First-principles data

lithium orthoniobate (Li3NbO4) [I-43m] / GGA-PBEsol / polycrystalline shear modulus in the Voigt-Reuss-Hill approximation: 62.10 GPa / VRH Young's modulus: 154.5 GPa / single-crystal elastic constant C11: 152.5 GPa / single-crystal elastic constant C12: 74.82 GPa / single-crystal elastic constant C44: 85.05 GPa
Ca4 Pd1 S6 [R-3c] / SevenNet-l3i5+D3(BJ) (machine-learned potential) / polycrystalline shear modulus in the Voigt-Reuss-Hill approximation: 24.46 GPa / VRH Young's modulus: 64.28 GPa / single-crystal elastic constant C11: 88.02 GPa / single-crystal elastic constant C12: 45.68 GPa / single-crystal elastic constant C13: 37.91 GPa / single-crystal elastic constant C33: 99.27 GPa
Au1 Pd5 [Cmmm] / MACE-MPA-0 (machine-learned potential) / polycrystalline shear modulus in the Voigt-Reuss-Hill approximation: 45.04 GPa / VRH Young's modulus: 122.2 GPa / Poisson's ratio (Voigt–Reuss–Hill average): 0.356 / longitudinal sound velocity vl (polycrystalline): 3.994 km s⁻¹ / shear sound speed (polycrystalline): 1.887 km s⁻¹ / elastic-constant Debye temperature TD: 251.1 K
Cd2 S5 Te3 Zn6 [P3m1] / PET-MAD-S 1.6 (machine-learned potential) / polycrystalline shear modulus in the Voigt-Reuss-Hill approximation: 24.00 GPa / VRH Young's modulus: 63.16 GPa / single-crystal elastic constant C11: 88.38 GPa / single-crystal elastic constant C12: 41.49 GPa / single-crystal elastic constant C13: 35.75 GPa / single-crystal elastic constant C33: 112.6 GPa